{"compound": "tetragonal Ag3 Sn1", "space_group": "I4/mmm, #139", "expt.": "Ag3 Sn1 (Pmmn): formation enthalpy = -16.8 kJ/mol, or -0.0435 eV/atom (298 K)", "method": "AM05", "remark": "doubtful: it includes the strain energy of another functional's geometry", "ΔE_f [eV per atom]": -0.04}
{"compound": "rhombohedral Al1 O3 Y1", "space_group": "R-3c, #167", "expt.": "Al1 O3 Y1 (perovskite, Pnma): formation enthalpy = -1813.4 kJ/mol (298 K)", "method": "r2SCAN", "ΔE_f [eV per atom]": -3.62}
{"compound": "orthorhombic Mg2 Pb3 S4 Se1", "space_group": "Imm2, #44", "method": "rev-vdW-DF2", "remark": "doubtful: it includes the strain energy of another functional's geometry", "ΔE_f [eV per atom]": -0.90}
{"compound": "orthorhombic Ag3 Ti5", "space_group": "Amm2, #38", "method": "PBE", "remark": "doubtful: it includes the strain energy of another functional's geometry", "ΔE_f [eV per atom]": 0.04}
{"compound": "orthorhombic O1 Rb1 S1 Y1", "space_group": "Pmm2, #25", "method": "PBE", "remark": "doubtful: it includes the strain energy of another functional's geometry", "ΔE_f [eV per atom]": -2.03}
{"compound": "monoclinic Al1 N6 Sc5", "space_group": "C2/m, #12", "method": "RPBE", "remark": "doubtful: it includes the strain energy of another functional's geometry", "ΔE_f [eV per atom]": -1.54}
{"compound": "IrCo2Si6", "space_group": "P-3m1", "method": "PBEsol", "ΔE_f [eV per atom]": -0.56}
{"compound": "trigonal Br1 Fe1 Ni1 Sb1", "space_group": "P3m1, #156", "method": "PBEsol", "ΔE_f [eV per atom]": 0.12}
{"compound": "Sn5S4Se", "space_group": "Immm", "method": "PBEsol", "remark": "doubtful: it includes the strain energy of another functional's geometry", "ΔE_f [eV per atom]": -0.44}
{"compound": "monoclinic Li2 Mn3 O8 V1", "space_group": "C2/m, #12", "method": "PBE", "ΔE_f [eV per atom]": -1.99}
{"compound": "orthorhombic Ag1 F4 Sb1", "space_group": "Cmmm, #65", "method": "PET-MAD-S 1.6 (machine-learned potential)", "ΔE_f [eV per atom]": -1.90}
{"compound": "tetragonal C2 Hf1 Ta1", "space_group": "P4/mmm, #123", "method": "LDA", "ΔE_f [eV per atom]": -0.87}
{"compound": "hexagonal Cd1 O6 Sc2 Sn1", "space_group": "P-6m2, #187", "method": "SevenNet-l3i5 (machine-learned potential)", "ΔE_f [eV per atom]": -2.21}
{"compound": "rhombohedral Al2 Cu5 Rh1", "space_group": "R-3m, #166", "method": "PET-OMat-S (machine-learned potential)", "ΔE_f [eV per atom]": -0.23}
{"compound": "tetragonal Al2 La1 Lu1 O6", "space_group": "I-42m, #121", "method": "r2SCAN", "ΔE_f [eV per atom]": -3.56}
{"compound": "Fe2AgF6", "space_group": "P42nm", "method": "PBE+U", "ΔE_f [eV per atom]": -2.30}